| Crystal | Case | Method | d_min(Ru–S), q = -2 [Å] | Δr(Ru) from the lattice site, q = -2 [Å] |
|---|---|---|---|---|
| CdI2-type hafnium disulfide | substitutional Ru impurity at the Hf site | r2SCAN+rVV10 | 2.44 | 0.19 |